DFT results

At the PBE level, RbSnAs [P63mc] shows a volume of 35 Å³/atom.

At the r²SCAN level, Lu₆O₇S₂ [P3̄m1] shows a volume of 14 Å³/atom.

According to r2SCAN+rVV10, NiSO₃·5H₂O [P1] has a volume of 8 Å³/atom.

According to r²SCAN, S₂TeTm₂ [P3̄m1] has a volume of 26 Å³/atom.